Cs2O12ThW3 (No. 166)
functional: r2SCAN shifted to the HSE06 gap
photon energy hν at the 1 per micron onset of direct absorption: 4.04 eV
calculated absorption onset energy minus bandgap: 0.54 eV
photon energy hν at the 10 per micron onset of direct absorption: 4.62 eV
α at 589 nm (direct transitions only): 0.00 per μm
ideal solar cell efficiency for a 0.5 μm thick absorber with direct absorption only: 0.1 %